Q: What does r2SCAN give for Mg₃Ag₂Al (P4/mmm)?
A: The ρλ along the worst axis is 12.0 ×10⁻¹⁶ Ω m².

Task: estimate the r²SCAN+U result for MnTiO₄ (Cccm).
Answer: V_zz at the Mn nucleus 1.45 ×10²¹ V/m², Mn quadrupolar asymmetry parameter η_Q 0.52, magnitude of the Mn quadrupole coupling constant 11.6 MHz, highest-frequency Mn NQR line 3.32 MHz, V_zz at the Ti nucleus 4.51 ×10²¹ V/m² and Ti quadrupolar asymmetry parameter η_Q 0.64